Simulation summary

Formula	System	Functional	Remark	Result
O at an interstitial site in amorphous In-Ga-Zn oxide (In:Ga:Zn = 3:2:1 at. ratio)	at a site where it rests at charge 0 as a peroxide ion, with O bonded to In at 2.11 Å, In at 2.34 Å, In at 2.56 Å, and O bonded to In at 2.17 Å, In at 2.26 Å, In at 2.31 Å, Fermi level at the conduction band minimum, against ½O2	HISS	a learned potential made the glass; not checked against measurements, and a related check on crystals missed; one site in one model	formation energy in charge state 0 1.00 eV
fluorine incorporated in place of oxygen in an amorphous oxide of In, Ga and Zn in the atomic ratio 2:1:3	at an O site originally bonded to Ga at 1.87 Å, Zn at 1.97 Å, Zn at 2.02 Å, Zn at 2.20 Å, Fermi level at the conduction band minimum, against ½F2 and ½O2	HSE06 (relaxed in HSE06)	a learned potential made the glass; not checked against measurements; one site in one model	formation energy in charge state +1 -1.23 eV
CHCHC* on Ru(10-11)	-	RPBE//rev-vdW-DF2	the same calculation in rev-vdW-DF2 missed its lab check	formation energy referenced to gas-phase CH<sub>4</sub> and H<sub>2</sub> 3.28 eV
SiCl adsorbed on Mo(110)	-	rev-vdW-DF2	this method missed its lab check; some starts fell apart, so it may be short-lived	reaction energy to form it from the gases SiH<sub>4</sub>, HCl and H<sub>2</sub> -2.44 eV
Ta(CH<sub>3</sub>NCH<sub>2</sub>) on N-terminated ε-TaN(10-11)	-	RPBE//rev-vdW-DF2	the same calculation in rev-vdW-DF2 missed its lab check	energy of formation from Ta(s), CH<sub>4</sub>(g), NH<sub>3</sub>(g) and H<sub>2</sub>(g) 2.13 eV
CH<sub>2</sub>OH on CO/Rh(111) at a precoverage of 9.9 CO/nm²	1.01 nm² cell	r2SCAN+rVV10//rev-vdW-DF2	the same calculation in rev-vdW-DF2 missed its lab check on clean surfaces; the slab's lower magnetic state isn't used	reaction energy to form it from the gases CH<sub>4</sub>, H<sub>2</sub>O and H<sub>2</sub> 1.28 eV; change in adsorption energy relative to the clean surface (positive = weaker binding) 0.40 eV
ring fragment cyclo[CH<sub>2</sub>CH<sub>2</sub>CHCHCH] adsorbed on the Si-terminated NiSi<sub>2</sub>(111) facet	-	optB88-vdW//rev-vdW-DF2	the same calculation in rev-vdW-DF2 missed its lab check	formation energy referenced to gas-phase CH<sub>4</sub> and H<sub>2</sub> 4.02 eV
atomic O adsorbed on Al-terminated θ-CuAl2(001) precovered with 10.9 O per nm²	1.46 nm² cell	RPBE//rev-vdW-DF2	the same calculation in rev-vdW-DF2 missed its lab check on clean surfaces; the surface itself rearranges; the layer rearranges into a higher form than its reference, and a lower one may exist; the layer has a lower arrangement that the search missed; may include a further rebuilding of the surface	formation energy referenced to gas-phase H<sub>2</sub>O and H<sub>2</sub> -2.12 eV; change in adsorption energy relative to the clean surface (positive = weaker binding) -0.38 eV
N on O's site in amorphous In-Ga-Zn oxide (In:Ga:Zn = 4:2:3)	at an O site originally bonded to Ga at 1.82 Å, Zn at 1.97 Å, Zn at 2.02 Å, In at 2.26 Å, Fermi level at the conduction band minimum, against ½N2 and ½O2	HISS	a learned potential made the glass; not checked against measurements, and a related check on crystals missed; a single hole may be bound too weakly; one site in one model	formation energy in charge state 0 5.34 eV
SiH<sub>2</sub>Cl/CoSi(100) with mixed Co/Si termination	-	optB88-vdW//rev-vdW-DF2	the same calculation in rev-vdW-DF2 missed its lab check	reaction energy to form it from the gases SiH<sub>4</sub>, HCl and H<sub>2</sub> -2.12 eV
Ta(CH<sub>2</sub>)(CH<sub>3</sub>)<sub>2</sub>Cl<sub>2</sub> adspecies on the Al termination of Al<sub>3</sub>Ta(110)	-	r2SCAN+rVV10//rev-vdW-DF2	the same calculation in rev-vdW-DF2 missed its lab check	energy of formation from Ta(s), CH<sub>4</sub>(g), HCl(g) and H<sub>2</sub>(g) -0.60 eV
chlorine incorporated in place of oxygen in an amorphous oxide of In, Ga and Zn in the atomic ratio 1:1:2	at an O site originally bonded to Zn at 1.94 Å, Zn at 2.00 Å, In at 2.12 Å, Ga at 2.14 Å, Fermi level at the conduction band minimum, against ½Cl2 and ½O2	HISS	a learned potential made the glass; not checked against measurements; one site in one model; includes a lasting rearrangement of the glass	formation energy in charge state -1 3.10 eV
single H2O inserted as an intact molecule or an OH pair into a low-density (5.53 g/cm³) a-InGaZnO<sub>4</sub> model	at a site beside a void where it rests at charge 0 as two hydroxyls, with O bonded to In at 2.14 Å, In at 2.21 Å, In at 2.26 Å, and O bonded to In at 2.14 Å, In at 2.20 Å, Fermi level at the conduction band minimum, against water vapour	DFT-r2SCAN	a learned potential made the glass; not checked against measurements, and a related check on crystals missed; without dispersion; one site in one model	formation energy in charge state 0 -1.64 eV
SiC on Si-terminated C54-TiSi<sub>2</sub>(111)	-	r2SCAN+rVV10//rev-vdW-DF2	the same calculation in rev-vdW-DF2 missed its lab check	reaction energy to form it from the gases CH<sub>4</sub>, SiH<sub>4</sub> and H<sub>2</sub> 1.30 eV
nitrogen incorporated in place of oxygen in an amorphous oxide of In, Ga and Zn in the atomic ratio 10:1:1	at an O site originally bonded to In at 2.08 Å, Zn at 2.09 Å, In at 2.11 Å, In at 2.52 Å, Fermi level at the conduction band minimum, against ½N2 and ½O2	HSE06 (relaxed in HSE06)	a learned potential made the glass; not checked against measurements, and a related check on crystals missed; one site in one model; may include the glass's own relaxation	formation energy in charge state +1 5.10 eV; formation energy in charge state -1 4.23 eV
N on O's site in amorphous Ga-Zn oxide (Ga:Zn = 1:5)	at an O site originally bonded to Zn at 1.82 Å, Zn at 2.05 Å, Zn at 2.12 Å, Zn at 2.18 Å, Fermi level at the conduction band minimum, against ½N2 and ½O2	DD-PBE0	a learned potential made the glass; not checked against measurements, and a related check on crystals missed; one site in one model	formation energy in charge state +1 6.58 eV; formation energy in charge state -1 3.06 eV
Co(CO) adsorbed on Si-terminated CoSi2(111)	-	rev-vdW-DF2	this method missed its lab check	energy of formation from Co(s), CH<sub>4</sub>(g), H<sub>2</sub>O(g) and H<sub>2</sub>(g) 0.50 eV
N vacancy near the SiO<sub>2</sub>/polar-GaN interfaces	1.3 Å into the GaN from interface 1, the Ga face, (0001), of GaN against SiO2, at a site bonded to 4 Ga, Fermi level at the VBM of GaN, against N2 molecules	HISS	one site in one model; the defect moves or rebonds away from this site; includes a wider rearrangement of the stack; not checked against measurements	defect formation energy in charge state 0 3.30 eV; defect formation energy in charge state -1 6.85 eV
STHs (O-O peroxide defect, q = +2) in a-In-Zn-O (In/Zn = 1/1)	mean over sites at the top of the valence band, Fermi level at the conduction band minimum, against the perfect film	DD-PBE0	a learned potential made the glass; not checked against measurements, and a related check on crystals missed	formation energy in charge state +2 2.90 eV
SiHF<sub>2</sub> adspecies on the Si termination of TaSi<sub>2</sub>(10-12)	-	rev-vdW-DF2	this method missed its lab check	reaction energy to form it from the gases HF, SiH<sub>4</sub> and H<sub>2</sub> -3.14 eV
interstitial O<sub>2</sub> molecule in 1:3:6 amorphous In-Ga-Zn oxide (ratio In:Ga:Zn)	at a site beside a void where it rests at charge 0 as a triplet O2 molecule, with O bonded to no metal, and O bonded to no metal, Fermi level at the conduction band minimum, against O2 gas	HSE06 (relaxed in HSE06)	a learned potential made the glass; not checked against measurements, and a related check on crystals missed; without dispersion; one site in one model	formation energy in charge state 0 0.56 eV; formation energy in charge state -1 0.12 eV; formation energy in charge state -2 -0.46 eV
molecular N<sub>2</sub> interstitial defect in amorphous GaZnO (Ga/Zn = 2/1)	at a site beside a void where it rests at charge 0 as an N2 molecule, with N bonded to Zn at 2.32 Å, and N bonded to Zn at 2.35 Å, Zn at 2.45 Å, Fermi level at the conduction band minimum, against N2 gas	DD-PBE0	a learned potential made the glass; not checked against measurements; without dispersion; one site in one model; includes a lasting rearrangement of the glass	formation energy in charge state 0 1.29 eV
SiH2OC(CH3)(CHC(CH3)(O)) adsorbed on Si-terminated PtSi(011) (axes b < a < c)	-	r2SCAN+rVV10//rev-vdW-DF2	the same calculation in rev-vdW-DF2 missed its lab check; some starts fell apart, so it may be short-lived	energy of formation from CH<sub>4</sub>(g), H<sub>2</sub>O(g), SiH<sub>4</sub>(g) and H<sub>2</sub>(g) 2.66 eV
SiBr3 adsorbed on Si-terminated tetragonal MoSi2(112)	-	r2SCAN+rVV10//rev-vdW-DF2	the same calculation in rev-vdW-DF2 missed its lab check	reaction energy to form it from the gases HBr, SiH<sub>4</sub> and H<sub>2</sub> -3.73 eV